beta-Si3N4 (P63/m), Ge on Si's site next to a vacancy of Si, in its lowest form at each charge; hybrid DFT (HSE06) (remark: the supercell may bias an open shell's anisotropy; not checked against measurements); lowest principal value of the elastic dipole (positive if it expands the crystal) (charge -1, Fermi level at the valence band top): -5.7 eV; middle principal value of the elastic dipole (positive if it expands the crystal) (charge -1, Fermi level at the valence band top): 7.1 eV; highest principal value of the elastic dipole (positive if it expands the crystal) (charge -1, Fermi level at the valence band top): 10.1 eV
monoclinic HfO₂ (P2₁/c), Br_O defect, lowest-energy structure taken separately for each charge; hybrid DFT (HSE06) (remark: not checked against measurements); lowest principal value of the elastic dipole (positive if it expands the crystal) (charge +3, Fermi level at the valence band top): 13.2 eV; middle principal value of the elastic dipole (positive if it expands the crystal) (charge +3, Fermi level at the valence band top): 15.8 eV; highest principal value of the elastic dipole (positive if it expands the crystal) (charge +3, Fermi level at the valence band top): 23.9 eV
4H-SiC, v_C-Cl_C pair, lowest-energy structure taken separately for each charge; DFT (r2SCAN) (remark: not checked against measurements); lowest principal value of the elastic dipole (positive if it expands the crystal) (charge +2, Fermi level at the valence band top): -5.4 eV; middle principal value of the elastic dipole (positive if it expands the crystal) (charge +2, Fermi level at the valence band top): 14.6 eV; highest principal value of the elastic dipole (positive if it expands the crystal) (charge +2, Fermi level at the valence band top): 26.7 eV
ZnGaInO₄ (P2/m), Co_Ga defect, cation-ordered supercell, global-minimum configuration found per charge state; hybrid DFT (HSE06) (remark: the spin is unsure; the supercell may bias an open shell's anisotropy; not checked against measurements); lowest principal value of the elastic dipole (positive if it expands the crystal) (charge +1, Fermi level at the valence band top): -1.3 eV; middle principal value of the elastic dipole (positive if it expands the crystal) (charge +1, Fermi level at the valence band top): -1.0 eV; highest principal value of the elastic dipole (positive if it expands the crystal) (charge +1, Fermi level at the valence band top): 0.6 eV